{"compound": "ZrGeSb", "space_group": "P4/nmm", "method": "r2SCAN+rVV10", "heat of formation [eV/atom]": -0.68}
{"compound": "SbAsSe3", "space_group": "Pnma", "system": "Se vacancy", "method": "the study of a defect in HSE06 (with r2SCAN+rVV10's lattice and size correction)", "HSE06 acceptor ionisation energy of the defect, measured from the top of the valence band [eV]": 0.81, "HSE06-calculated depth of the deepest anion vacancy defect level, measured from the nearer of the VBM and CBM [eV]": 0.30, "donor level below the CBM (HSE06) [eV]": 0.30}
{"compound": "InRe4C14O14I3", "space_group": "P-1", "system": "(1-12) surface", "method": "r2SCAN+rVV10", "remark": "perhaps lowered by a distortion", "surface formation energy [J/m²]": 0.07}
{"compound": "ScAl₇Ti₈N₁₆", "space_group": "P1̄", "method": "DFT-r2SCAN", "net spin moment [μ_B/atom]": 0.00}
{"compound": "Sb16Te3", "space_group": "R-3m", "method": "RPBE", "remark": "on (0001)", "areal double-layer capacitance Cdl from DFT-RPBE [μF/cm²]": 12.8, "PZC (RPBE) [V]": -0.59}
{"compound": "La₂C₂S", "space_group": "C2/c", "method": "DFT-r2SCAN", "mass density [g/cm^3]": 5.33, "formation energy with respect to competing phases [meV per atom]": 35, "E_coh [eV/atom]": 6.41, "density of states at the Fermi level [per eV per atom]": 0.30}
{"compound": "Ag₂CdSnSe₃S", "space_group": "Cm", "method": "r2SCAN+rVV10", "bulk modulus B [GPa]": 53}
{"compound": "Mn₃Fe", "space_group": "Pmmm", "method": "DFT-r2SCAN", "cell volume per atom [A^3/atom]": 13.2}
{"compound": "Sr₇GaTi₆Ir₂O₂₄", "space_group": "P1", "method": "DFT-r2SCAN", "heat of formation [eV/atom]": -2.94}
{"compound": "HgAs₂", "space_group": "I4₁22", "method": "r2SCAN+D4", "heat of formation [eV/atom]": 0.03}
{"compound": "Cs₂AgNdBr₆", "space_group": "Fm3̄m", "method": "HSEsol", "cell volume per atom [A^3/atom]": 36.2}
{"compound": "gadolinium diiodide", "space_group": "P6₃/mmc", "method": "r2SCAN+rVV10", "modulus of rigidity (G) [GPa]": 12, "Young's modulus E [GPa]": 31}
{"compound": "Fe₆ZnInN₂", "space_group": "C2/m", "method": "r2SCAN+rVV10", "net spin moment [μ_B/atom]": 0.00}
{"compound": "CdAlAsSe (112̄0)", "space_group": "R3m", "method": "r2SCAN+rVV10", "ionization potential [eV]": 4.84}
{"compound": "Co₅Ga", "space_group": "C2/m", "system": "interstitial Si (Siᵢ)", "method": "DFT-r2SCAN", "volume occupied by a single inserted Si atom [Å³]": 16.4, "M_tot(host cell + one Si atom) − M_tot(host cell) [μ_B]": -1.46}
{"compound": "TiNi₁₅Al₄", "space_group": "P4/mmm", "method": "DFT-r2SCAN", "bulk modulus B [GPa]": 205}